{"compound": "In3Mg2Sr3", "space_group": "Cmcm", "method": "r²SCAN", "states at the Fermi level [per eV per atom]": 0.69}
{"compound": "NbZrB4", "space_group": "Immm", "method": "r²SCAN", "elastic constant (C11) [GPa]": 590, "elastic constant (C12) [GPa]": 85.9, "elastic constant (C13) [GPa]": 158, "elastic constant (C22) [GPa]": 598, "elastic constant (C23) [GPa]": 158, "elastic constant (C33) [GPa]": 428}
{"compound": "Mo2NbTa6", "space_group": "C2/m", "method": "r²SCAN", "quadrupole coupling size (Mo) [MHz]": 1.43, "highest NQR line (Mo) [MHz]": 0.424}
{"compound": "Nd6Si4S17", "space_group": "P-1", "method": "r²SCAN", "remark": "4f levels left out", "gap slope with pressure [meV/GPa]": -8.7, "calculated gap slope with log volume [eV]": 0.45, "calculated least direct gap slope with log volume [eV]": 0.20, "hydrostatic bulk modulus [GPa]": 51.4}